{"compound": "Pd7Fe2", "space_group": "P-31m, no. 162", "method": "MACE-MPA-0 (machine-learned potential)", "remark": "without LO-TO splitting", "highest zone-center phonon frequency [cm⁻¹]": 227}
{"compound": "BeHgZn2Te4", "space_group": "R3m", "method": "BEEF-vdW", "remark": "without LO-TO splitting", "highest zone-center phonon frequency [cm⁻¹]": 445}
{"compound": "Hg3BeTeSe3", "space_group": "Cm, no. 8", "method": "PET-OMat-S+D3(BJ) (machine-learned potential)", "remark": "without LO-TO splitting", "highest zone-center phonon frequency [cm⁻¹]": 471}
{"compound": "RbCaClBr2", "space_group": "Cmcm", "method": "PET-MAD-S 1.6 (machine-learned potential)", "remark": "without LO-TO splitting", "highest zone-center phonon frequency [cm⁻¹]": 238}
{"compound": "AlRe4W", "space_group": "F-43m, no. 216", "method": "hybrid DFT (HSE06)", "remark": "without LO-TO splitting", "highest zone-center phonon frequency [cm⁻¹]": 300}
{"compound": "InSb5Te9", "space_group": "P3m1, no. 156", "method": "BEEF-vdW", "remark": "without LO-TO splitting", "highest zone-center phonon frequency [cm⁻¹]": 162}
{"compound": "AgCuIn2S4", "space_group": "I-42m", "method": "PET-MAD-S 1.6 (machine-learned potential)", "remark": "without LO-TO splitting", "highest zone-center phonon frequency [cm⁻¹]": 313}
{"compound": "In7AgBa2", "space_group": "P-4m2, no. 115", "method": "PET-OMAD-S (machine-learned potential)", "remark": "without LO-TO splitting", "highest zone-center phonon frequency [cm⁻¹]": 162}
{"compound": "Al5Pt2Ti", "space_group": "P2/m, no. 10", "method": "MACE-MPA-0 (machine-learned potential)", "remark": "without LO-TO splitting", "highest zone-center phonon frequency [cm⁻¹]": 294}
{"compound": "Zn3CoMg2", "space_group": "R-3m, no. 166", "method": "MACE-MPA-0 (machine-learned potential)", "remark": "without LO-TO splitting", "highest zone-center phonon frequency [cm⁻¹]": 288}
{"compound": "W2Ba4SO7", "space_group": "C2/m, no. 12", "method": "DFT-PBEsol", "remark": "without LO-TO splitting", "highest zone-center phonon frequency [cm⁻¹]": 656}
{"compound": "In3Ta2", "space_group": "P4/m, no. 83", "method": "MACE-MPA-0 (machine-learned potential)", "remark": "without LO-TO splitting", "highest zone-center phonon frequency [cm⁻¹]": 161}